Calculated properties

crystal  symmetry  case  theory  remark  result
ordered Mg0.5Zn0.5Te  I-42d, #122  antisite zinc on the tellurium sublattice  r2SCAN+rVV10 with HSE06 band edges  -  (2+/+) level relative to the valence band maximum 0.97 eV; (2+/+) level's depth below the conduction band minimum 1.82 eV; (+/0) level relative to the valence band maximum 1.14 eV; (+/0) level's depth below the conduction band minimum 1.65 eV; (0/-) level relative to the valence band maximum 2.00 eV; (0/-) level's depth below the conduction band minimum 0.79 eV
Ge2SiS4  P21/c, #14  interstitial sulfur  r2SCAN+rVV10 with HSE06 band edges  further charges may be stable  FWHM at 300 K of the luminescence from electron capture by a centre of charge +2 0.67 eV
zinc-blende BeTe  -  (100) surface plane, outermost layer a half layer of Be, subsurface Te, from the bulk band edges  r²SCAN  -  E_vac − E_VBM 5.20 eV
Al2Ag2SeS3  C2, #5  antisite selenium on the sulfur sublattice, site 4c at 0.25 0.27 0.7, in the growth that favours it most  r2SCAN with HSE06 band edges  -  formation energy E_f of the defect with charge 0 for a Fermi level at the top of the valence band 0.02 eV
PtAgO2  P2/m, #10  chlorine-for-oxygen substitution, site 2n at 0.41 0.5 0.77  DD-RSH-CAM  further charges may be stable  (+/-) level relative to the valence band maximum 1.84 eV; (+/-) level's depth below the conduction band minimum 0.14 eV
BaIr2GaP  I4mm  (001) surface, ending in half a plane of Ba over P  r²SCAN  -  WF 1.22 eV
CrO2  Pnma, #62  -  r²SCAN  -  Cr magnetic moment 1.80 μ_B
Na2Sb4O7  C2/c, #15  chlorine-for-oxygen substitution, site 8f at 0.21 0.32 0.04  r2SCAN with HSE06 band edges  further charges may be stable  luminescence band width at 300 K for capture of a hole by the defect with charge -1 0.56 eV